Simulation summary

* OsSi4As4 [P1]: PET-OMAD-S (machine-learned potential) energy of formation -0.2 eV per atom
* aluminum indium oxide (AlInO2) [I4mm]: DFT-LDA (remark: doubtful: it includes the strain energy of another functional's geometry) energy of formation -2.2 eV per atom
* titanium molybdenum niobium carbide (TiMo2Nb3C3) [R3]: r²SCAN energy of formation -0.5 eV per atom
* hafnium tantalum gallium carbide (HfTaGaC) [P-3m1]: HSE energy of formation -0.7 eV per atom
* ZrSiO4 [I-4m2]: rSCAN (remark: doubtful: it includes the strain energy of another functional's geometry) energy of formation -3.1 eV per atom [experimental value: ZrSiO4 (phase not stated): formation enthalpy -2033.4 kJ/mol (298 K)]
* mercury oxide (HgO) [R3m]: BEEF-vdW (remark: doubtful: it relaxed to a cell whose proportions differ from the given one's by over 8%) energy of formation -0.1 eV per atom [experimental value: HgO (red, Pnma): formation enthalpy -90.8 kJ/mol, or -0.471 eV/atom (298.15 K)]
* intermetallic NbAu [Cmme]: LAK energy of formation -0.1 eV per atom
* sodium mercury tin sulfide (Na2HgSnS4) [I-4]: DFT-LDA (remark: doubtful: it includes the strain energy of another functional's geometry) energy of formation -0.7 eV per atom
* NbWO4 [Cmmm]: HSE (remark: doubtful: it includes the strain energy of another functional's geometry) energy of formation -2.1 eV per atom
* gallium aluminum oxide (Ga2Al3O8) [C2/m]: MACE-MPA-0 (machine-learned potential) energy of formation -2.5 eV per atom
* La2PTe [P4/mmm]: HSE (remark: doubtful: it includes the strain energy of another functional's geometry) energy of formation -1.8 eV per atom
* intermetallic SrMg2Pt [R3m]: r²SCAN energy of formation -0.5 eV per atom
* CaRh3SiGe [P-6m2]: GGA-PBEsol energy of formation -0.8 eV per atom
* Sb4S3SeTe2 [R3m]: r2SCAN+D3(BJ) energy of formation -0.2 eV per atom
* ZrIrPtNi [Pmmm]: rMS-RPBEl energy of formation -0.8 eV per atom
* La2Pd2GaAs [P-6m2]: HSE (remark: doubtful: it includes the strain energy of another functional's geometry) energy of formation -1.2 eV per atom
* platinum gallium germanide (Pt6GaGe) [I-42m]: MACE-MPA-0 (machine-learned potential) energy of formation -0.4 eV per atom
* magnesium lead tin telluride (MgPb3SnTe5) [R3m]: HSE energy of formation -0.5 eV per atom
* intermetallic Pt2CdGa2 [P-3m1]: PET-OMat-S (machine-learned potential) energy of formation -0.5 eV per atom
* intermetallic Hf2IrCu [Fm-3m]: r2SCAN+rVV10 energy of formation -0.6 eV per atom
* intermetallic SrTiIrGa [F-43m]: GGA-PBEsol energy of formation -0.1 eV per atom
* Sn2Ge2S3Se [Cm]: SevenNet-l3i5 (machine-learned potential) (remark: doubtful: it relaxed to a cell whose proportions differ from the given one's by over 8%) energy of formation -0.3 eV per atom
* B3GaN4 [P3m1]: MACE-MPA-0 (machine-learned potential) energy of formation -0.7 eV per atom
* intermetallic SrNbIr2Al [I-4m2]: GGA-PBEsol energy of formation -0.5 eV per atom